Computed values

compound	space group	system	functional	remark	magnetic moment per atom [Bohr magnetons per atom]
MnSb2	I4/mcm, no. 140	-	DFT (LDA)	-	1.0
FeC2N2S2	C2/m, no. 12	-1.5% uniaxial strain along [100]	DFT-r2SCAN	not the ground state	0.6